DFT results

[ωB97M-V/SMD//B3LYP-D4] second intermediate of Si-O bond breaking in the aqueous etching of SiO2 by NH3 (modeled with the Si(OH)2F-OSi(OH)3 cluster), 3 further explicit waters, etchant at 1 mol/L, associative path; at this point: adduct: WBI of the Si–O bond to the leaving group = 0.58, IAO charge on the central Si atom = 1.86 e, IAO-derived partial atomic charge on the O being displaced = -1.05 e, WBI of the newly formed Si–N bond = 0.44